Simulation summary

Within r²SCAN, Ni₂Mo (No. 227) is found to have an average volume per atom of 12 A^3/atom.

ZnPtIrMg (No. 216) was studied in r²SCAN, where its average volume per atom equals 14 A^3/atom.

Within PET-MAD-S 1.6 (machine-learned potential), ordered Sn₀.₄Ge₀.₆S₀.₄Se₀.₆ (No. 160) (at 0.5 gigapascals) is found to have an average volume per atom of 24 A^3/atom.

AgCa₂Si (No. 225) was studied in r2SCAN+SOC, where its average volume per atom equals 24 A^3/atom.